{"compound": "IrGaGe2", "space_group": "Cmcm", "method": "DFT (PBEsol)", "remark": "without LO-TO splitting", "highest-frequency Γ mode without LO–TO splitting [cm^-1]": 271}
{"compound": "LaRuNiGa2", "space_group": "P4/nmm", "method": "MACE-MPA-0 (machine-learned potential)", "remark": "without LO-TO splitting", "highest-frequency Γ mode without LO–TO splitting [cm^-1]": 214}
{"compound": "TiCu8", "space_group": "I4/mmm", "method": "PET-OMAD-S (machine-learned potential)", "remark": "without LO-TO splitting", "highest-frequency Γ mode without LO–TO splitting [cm^-1]": 264}
{"compound": "V2Pd3", "space_group": "Cmcm", "method": "MACE-MPA-0 (machine-learned potential)", "remark": "without LO-TO splitting", "highest-frequency Γ mode without LO–TO splitting [cm^-1]": 186}
{"compound": "ZrRh5In4", "space_group": "P4/mmm", "method": "DFT (PBEsol)", "remark": "without LO-TO splitting", "highest-frequency Γ mode without LO–TO splitting [cm^-1]": 224}
{"compound": "ordered Hg0.2Zn0.8Se0.2Te0.8", "space_group": "R3m", "method": "PET-OMat-S+D3(BJ) (machine-learned potential)", "remark": "without LO-TO splitting", "highest-frequency Γ mode without LO–TO splitting [cm^-1]": 218}
{"compound": "ordered Cd0.5Zn0.5Se0.75Te0.25", "space_group": "R3m", "method": "SevenNet-0 (machine-learned potential)", "remark": "without LO-TO splitting", "highest-frequency Γ mode without LO–TO splitting [cm^-1]": 195}
{"compound": "ordered Ca2AgIn0.5Ga0.5", "space_group": "R-3m", "method": "DFT (PBEsol)", "remark": "without LO-TO splitting", "highest-frequency Γ mode without LO–TO splitting [cm^-1]": 193}